DFT results

Formula; System; Method; Remark; C_Q (e²qQ/h) of ⁷¹Ga [MHz]
amorphous InGaZnO4 (cooled at 270 K/ps); "Ga atom (bonded to 4 O; 3.65 Å from the defect) at interstitial H (charge +1; as a hydroxyl; nearest metals Ga at 2.3 Å, Zn at 2.5 Å, Zn at 2.7 Å, In at 2.8 Å and In at 3.5 Å)"; LAK on r2SCAN geometries; "such values missed their lab check; a learned potential made the glass; includes a lasting rearrangement of the glass"; 10.5